With rev-vdW-DF2//r2SCAN+rVV10, we obtain for the etch step (*O)3SiCl + HF(g) → (*O)2SiClF + *OH (HF breaking the Si-O back bond) on α-cristobalite SiO2(101) with 4.9 Cl per nm² (1.63 nm² cell) (remark: r2SCAN+rVV10 missed its lab check on barriers) an activation barrier (from the adsorbed state) of 1.17 eV, a transition-state energy (relative to the separated reactants) of 0.95 eV, a reverse barrier of 0.33 eV and an overall barrier (largest rise from any state to a later one) of 1.17 eV.
Calculations on the etch step (*Ge)2(*GeH)Ge(CH3) + HF(g) → (*Ge)2GeF(CH3) + *GeH2 (HF breaking the Ge-Ge dimer bond) on H/Ge(100)-(2×1) with H-Ge-Ge-H dimers (simulation box with 1.28 nm² in-plane area) with rev-vdW-DF2//r2SCAN+rVV10 (remark: r2SCAN+rVV10 missed its lab check on barriers) yield an activation barrier (from the adsorbed state) of 1.23 eV, a transition-state energy (relative to the separated reactants) of 1.04 eV and a reverse barrier of 1.34 eV.
With r2SCAN+rVV10, we obtain for the reaction Si-H* + SbCl3 → Si-SbCl2* + HCl (ligand exchange on a hydrogen-ended surface) on Si(100)-(2×1)-H with singly H-terminated dimer atoms (slab model with a 1.18 nm² lateral cell) (remark: not checked against measurements; a lower path may exist) an activation barrier (from the adsorbed state) of 1.86 eV, a transition-state energy (relative to the separated reactants) of 1.44 eV, a reverse barrier (from the adsorbed products) of 1.45 eV and an overall barrier (largest rise from any state to a later one, desorption included) of 1.86 eV.
With rev-vdW-DF2//r2SCAN+rVV10, we obtain for the reaction N-SiH2Cl* + NH3 + NH3 → N-SiH2(NH2)* + NH3·HCl (co-reactant's ligand exchange; following N-H* + SiH2Cl2 → N-SiH2Cl* + HCl; the grafted Si is bonded to one NH of the surface) on β-Si3N4(0001) with 6.0 NH2 and 6.0 NH per nm² (1.50 nm² cell) (remark: r2SCAN+rVV10 missed its lab check on barriers) an activation barrier (from the adsorbed state) of 0.39 eV, a transition-state energy (relative to the separated reactants) of -0.20 eV and a reverse barrier (from the adsorbed products) of 0.31 eV.
With HSE06-D3(BJ)//r2SCAN+rVV10, we obtain for the reaction H* + H* → H2(g) (recombinative desorption) at two bonded surface atoms (In-H and P-H) on otherwise adsorbate-free InP(110) surface (slab model with a 1.47 nm² lateral cell) (remark: r2SCAN+rVV10 missed its lab check on barriers; a higher saddle may lie on the way) an activation barrier of 1.74 eV and a reverse barrier (from the adsorbed products) of 1.52 eV.
Calculations on the etch step CH2F2(g) → CH2F (on 1 O and 1 Zr) + F (on 2 Zr), with the surface's Zr-O parted (CH2F2 breaking its C-F bond) on clean monoclinic ZrO₂(001) surface (periodic surface cell, 1.07 nm² in area) with ωB97M-V//r2SCAN+rVV10 (remark: not checked against measurements; the surface is metastable, as it has a lower form) yield an activation barrier (from the adsorbed state) of 1.26 eV, a transition-state energy (relative to the separated reactants) of 0.47 eV and a reverse barrier of 3.95 eV.
With rev-vdW-DF2//r2SCAN+rVV10, we obtain for the etch step ClF3(g) → ClF2 (on 1 S and 1 Zn) + F (on 1 Zn) (ClF3 breaking its Cl-F bond) on sphalerite-type ZnS(110), clean surface (periodic surface cell, 1.22 nm² in area) (remark: not checked against measurements; a barrierless path may exist) an activation barrier (from the adsorbed state) of 0.08 eV, a transition-state energy (relative to the separated reactants) of -1.11 eV and a reverse barrier of 0.33 eV.
Calculations on the etch step (*O)Si(OH)3 + H2O(g) → *OH + Si(OH)4(g) (H2O breaking the last Si-O back bond, with a neighbouring group of the surface as the proton's relay; once the site has reacted with 2 H2O) on Si₂N₂O (amorphous, surface groups per nm²: 1.7 NH₂, 3.4 OH, 3.4 NH) (scission of the 1.62 Å bond at the Si with starting Si-O bonds of 1.62, 1.62, 1.63 and 1.63 Å, in-plane cell area 1.18 nm²) with RPBE//r2SCAN+rVV10 (remark: r2SCAN+rVV10 missed its lab check on barriers; its edge-sharing tetrahedra may be unusually reactive; one patch of a glass that a learned potential made; one site of one small amorphous model; the surface is metastable, as it has a lower form) yield an activation barrier (from the adsorbed state) of 1.17 eV, a transition-state energy (relative to the separated reactants) of 1.16 eV, a reverse barrier (from the adsorbed products) of 1.02 eV and an overall barrier (largest rise from any state to a later one, desorption included) of 1.17 eV.
Calculations on the reaction PH2C(CH3)3(g) → PHC(CH3)3* + H* (dissociative adsorption; PHC(CH3)3 goes to the In atom and H to the Sb atom) at two bonded surface atoms (bare In and bare Sb) on clean InSb(110) (1.80 nm² cell) with HSE06-D3(BJ)//r2SCAN+rVV10 (remark: r2SCAN+rVV10 missed its lab check on barriers) yield an activation barrier (from the adsorbed state) of 1.68 eV, a transition-state energy (relative to the separated reactants) of 0.41 eV and a reverse barrier of 0.93 eV.
With r2SCAN+rVV10, we obtain for the reaction Si-Si + HCl → Si-Cl + H-Si of one molecule with one Si-Si bond in SiOₓ (amorphous, x = 1.5, cell formula Si₄₄O₆₆) (for the bond with the lowest-lying transition state identified) (remark: barely checked against measurements; the glass is a bond-switching model; probably about 0.2 eV too low, to judge by coupled cluster on molecules) an activation barrier (from the molecule's lowest state beside the bond) of 1.13 eV.
Calculations on the reaction OH* + NH3 → NH2* + H2O (surface group's replacement) on hydroxylated (001) surface of anatase TiO₂, bearing 4.7 terminal OH groups per square nanometre (slab model with a 1.28 nm² lateral cell) with rev-vdW-DF2//r2SCAN+rVV10 (remark: not checked against measurements; a barrierless path may exist; the barrier may be largely the molecule's release from another site) yield an activation barrier (from the adsorbed state) of 1.20 eV, a transition-state energy (relative to the separated reactants) of 0.47 eV, a reverse barrier (from the adsorbed products) of 0.13 eV and an overall barrier (largest rise from any state to a later one, desorption included) of 1.50 eV.
Calculations on the ligand transfer F* + GeCl4 → Cl* + GeFCl3, which hands Cl to a top Hf atom (originally bonded to 5 F and 1 O) on F-covered amorphous HfO₂ (6.7 F atoms/nm²) (periodic surface cell, 1.19 nm² in area) with rev-vdW-DF2//r2SCAN+rVV10 (remark: r2SCAN+rVV10 missed its lab check on barriers; one patch of a glass that a learned potential made; the barrier may be largely the molecule's release from another site; the surface is metastable, as it has a lower form) yield an activation barrier (from the adsorbed state) of 0.84 eV, a transition-state energy (relative to the separated reactants) of 0.29 eV, a reverse barrier (from the adsorbed products) of 0.34 eV and an overall barrier (largest rise from any state to a later one, desorption included) of 0.93 eV.